Computed values

ScTa2B6 [P6/mmm] | r²SCAN | bare intraband plasma frequency ħω_p: 6.51 eV | minimum unscreened ħω_p over polarizations: 6.42 eV | lowest-energy plasmon: 22.81 eV | −Re(ε)/Im(ε) at a wavelength of 633 nm: 0.07 | solar absorptance of an opaque sample: 38 % | luminous transmittance T$_{lum}$ for a 10 nm thin film: 27 %
Tl4Pu3TiS8 [R-3m] | r²SCAN+rVV10 shifted to the HSE06 gap | ordinary-ray index of refraction at a wavelength of 589 nm: 4.07 | n (E ∥ c, λ = 589 nm): 3.09